DFT results

Crystal  System  Functional  Remark  Activation barrier from the separately adsorbed reactants [eV]
NH(a) + O(a) → OH(a) + N(a) on Ir(100)  -  optB88-vdW//rev-vdW-DF2  the same calculation in rev-vdW-DF2 missed its lab check  0.46
the reaction Rh(CH2CHCHCH2)(Cp)* + O* → Rh(Cp)* + CH2CHCHCH2O* on Rh(211) precovered with 7.9 O per nm²  1.78 nm² cell  r2SCAN+rVV10//rev-vdW-DF2  the same calculation in rev-vdW-DF2 missed its lab check on clean surfaces' barriers; the layer rearranges into a higher form than its reference, and a lower one may exist; the slab's lower magnetic state isn't used  2.16
the reaction Al(C2H5)3F* + ZrF3* → Al(C2H5)2F* + Zr(C2H5)F3* on Al-terminated D023-ZrAl3(110)  -  RPBE//rev-vdW-DF2  the path's real top is probably higher; only an estimate, as no saddle converged  0.35
MoF5* + Al* → MoF4* + AlF* on Mo(110) predosed to 14.3 Al per nm²  periodic surface cell of 1.12 square nanometres  optB88-vdW//rev-vdW-DF2  the same calculation in rev-vdW-DF2 missed its lab check on clean surfaces' barriers; an adsorbed state may be short-lived; it may split as it lands  0.53
HfF* + H* → Hf* + HF* on Hf/N-terminated HfN(100)  -  RPBE//rev-vdW-DF2  freeing the products takes more than this barrier; a lower minimum lies just before the saddle; only an estimate, as no saddle converged; a reactant or product has no intact minimum  3.01
reaction Ni(Me-amd)2* + H* → Ni(Me-amd)* + HMe-amd* on Ni/Si-terminated NiSi(010) (axes b < a < c)  HMe-amd: N,N'-dimethylacetamidine, Me-amd: N,N'-dimethylacetamidinate  r2SCAN+rVV10//rev-vdW-DF2  the same calculation in rev-vdW-DF2 missed its lab check; the surface itself rearranges; only an estimate, as no saddle converged  0.96
reaction Ru(hfac)2(CO)2* + H* → Ru(hfac)(CO)2* + Hhfac* on Ru(0001) precovered with 5.0 H per nm²  1.59 nm² cell, Hhfac: hexafluoroacetylacetone (enol), hfac: hexafluoroacetylacetonate  r2SCAN+rVV10//rev-vdW-DF2  the same calculation in rev-vdW-DF2 missed its lab check on clean surfaces' barriers; the layer rearranges into a higher form than its reference, and a lower one may exist; the search may have missed a lower arrangement of the layer; DFT didn't follow the whole path  1.33
reaction Ru(Cp)* + H* → Ru* + CpH* on Al/Ru-terminated RuAl(110)  -  r2SCAN+rVV10//rev-vdW-DF2  the same calculation in rev-vdW-DF2 missed its lab check; only an estimate, as no saddle converged; the slab's lower magnetic state isn't used  2.51